First-principles data

Zn2CrSbO6 [P2_1/m]
functional: r2SCAN+U
effective mass of holes in the [10−1] direction: 3.7 m₀
effective hole mass 2° away from the [101] direction: 5.2 m₀
hole effective mass along [010]: 5.6 m₀